Computed values

Q: What does r2SCAN+DMFT at 600 K, paramagnetic give for σ-Ni<sub>2</sub>P<sub>2</sub>O<sub>7</sub> [P2<sub>1</sub>/c, No. 14]?
A: The max. local √⟨m_z²⟩ (DMFT) is 1.93 μB, the maximum persistent local moment μ<sub>loc</sub> (one Cartesian component, paramagnetic DMFT) is 1.90 μB and the PM-phase electronic gap within DMFT is 7.0 eV.